First-principles data

PBE0-D3(BJ) on r²SCAN+rVV10 geometries run on a-SiCN:H with 21 at.% H (modeled as Si46N32C26H28), one Kr atom, at one cell's bottleneck, in a ring of 10 Si, 7 C and 3 N atoms, centred 1.73 Å from the nearest atom of the undisturbed glass, closest contact Kr to H 2.34 Å (remark: not checked against measurements; the glass is a bond-switching model) finished: barrier to permeation (highest point of the easiest path through the glass, relative to the free gas) = 1.01 eV
PBE0-D3(BJ) on r²SCAN+rVV10 geometries run on As2Se3 with an amorphous structure, one NO molecule, at the bottleneck of one simulation cell, centered 1.96 Å from the nearest atom of the unperturbed glass, shortest guest–host contact N···Se 2.66 Å (remark: not checked against measurements; a learned potential made the glass; the search can miss sites where the gas takes an electron or reacts) finished: barrier to permeation (highest point of the easiest path through the glass, relative to the free gas) = 0.58 eV, barrier to diffusion (highest point of the easiest path through the glass, relative to the lowest site) = 0.77 eV
r²SCAN on r²SCAN+rVV10 geometries run on amorphous MgAl2O4, one Kr atom, at one cell's bottleneck, in a ring of 4 Al, 1 Mg and 5 O atoms, centred 1.98 Å from the nearest atom of the undisturbed glass, closest contact Kr to O 2.49 Å (remark: not checked against measurements; a learned potential made the glass; bonds of the glass change; a lower path may be missing) finished: barrier to permeation (highest point of the easiest path through the glass, relative to the free gas) = 7.35 eV, barrier to diffusion (highest point of the easiest path through the glass, relative to the lowest site) = 4.26 eV
r²SCAN on r²SCAN+rVV10 geometries run on amorphous MgSiO3, one He atom, at one cell's bottleneck, in a ring of 2 Mg, 3 Si and 5 O atoms, centred 1.75 Å from the nearest atom of the undisturbed glass, closest contact He to O 2.10 Å (remark: not checked against measurements; a learned potential made the glass) finished: barrier to permeation (highest point of the easiest path through the glass, relative to the free gas) = 1.16 eV, barrier to diffusion (highest point of the easiest path through the glass, relative to the lowest site) = 1.01 eV
r²SCAN+rVV10 run on GeS2 with an amorphous structure, one HF molecule, at one cell's bottleneck, in a ring of 8 Ge and 8 S atoms, centred 2.41 Å from the nearest atom of the undisturbed glass, closest contact H to S 1.97 Å (remark: not checked against measurements; a learned potential made the glass) finished: barrier to permeation (highest point of the easiest path through the glass, relative to the free gas) = -0.03 eV, barrier to diffusion (highest point of the easiest path through the glass, relative to the lowest site) = 0.46 eV, zero-point correction to the barrier to permeation = 0.05 eV
r²SCAN on r²SCAN+rVV10 geometries run on TiSi2O6 with an amorphous structure, one HCl molecule, at one cell's bottleneck, in a ring of 2 Ti, 4 Si and 6 O atoms, centred 1.8 Å from the nearest atom of the undisturbed glass, closest contact H to O 2.14 Å (remark: not checked against measurements; a learned potential made the glass; for the intact gas, which may also react with the glass) finished: barrier to permeation (highest point of the easiest path through the glass, relative to the free gas) = 1.70 eV
rev-vdW-DF2 on r²SCAN+rVV10 geometries run on Sc2O3 with an amorphous structure, one Ne atom, at one cell's bottleneck, in a ring of 5 Sc and 5 O atoms, centred 1.52 Å from the nearest atom of the undisturbed glass, closest contact Ne to Sc 2.18 Å (remark: not checked against measurements; a learned potential made the glass; bonds of the glass change; one of the path's saddles is unconfirmed, so the barrier may be too low; a lower path may be missing) finished: barrier to permeation (highest point of the easiest path through the glass, relative to the free gas) = 2.74 eV, barrier to diffusion (highest point of the easiest path through the glass, relative to the lowest site) = 2.30 eV
rev-vdW-DF2 on r²SCAN+rVV10 geometries run on SiOₓ glass (x = 1.5, simulated as Si44O66), one NH3 molecule, at one cell's bottleneck, in a ring of 10 Si and 4 O atoms, centred 1.7 Å from the nearest atom of the undisturbed glass, closest contact H to O 1.98 Å (remark: not checked against measurements; the glass is a bond-switching model; for the intact gas, which may also react with the glass; a lower path may be missing) finished: barrier to permeation (highest point of the easiest path through the glass, relative to the free gas) = 0.68 eV, barrier to diffusion (highest point of the easiest path through the glass, relative to the lowest site) = 1.35 eV